DFT (PBE) run on monoclinic Au3KS2 (C2/m), -1.5% (001) biaxial strain finished: volume per atom = 27.6 Å^3/atom